rVV10 predicts that Hf2TaVS4Se4 (C2/m) (remark: doubtful: the cell and its end members may not have kept one structure) has an energy of mixing ΔE_mix (reference states: HfTaS2Se2 and HfVS2Se2, both in space group P2/m) of -16.46 meV atom⁻¹.